First-principles data

| crystal | symmetry | theory | modulus of rigidity [GPa] | Young's modulus [GPa] | Poisson ratio | calculated density [g/cc] | bulk modulus [GPa] | A^U |
|---|---|---|---|---|---|---|---|---|
| Pd5Bi | C2/m, #12 | r2SCAN meta-GGA | 34.6 | 96.7 | 0.40 | 12.5 | 155 | 2.0 |
| LaAuIn | Imm2, #44 | r2SCAN meta-GGA | 32.2 | 84.1 | 0.31 | 9.62 | 70.5 | 0.22 |
| Ni2RhPt | I-4m2, #119 | r2SCAN meta-GGA | 98.6 | 260 | 0.32 | 13.5 | 236 | 0.84 |
| Zr2CoRhBi2 | Pm, #6 | r2SCAN meta-GGA | 61.8 | 160 | 0.30 | 10.1 | 132 | 0.11 |